## Nb2CN (space group I41/amd, no. 141)
r2SCAN results
V/N: 11.0 Å³ per atom